Simulation summary

Task: estimate the PBEsol result for the (110) Na2LiRhH6 surface (space group #225) (10.2 Å thick).
Answer: surface energy 0.6 J/m2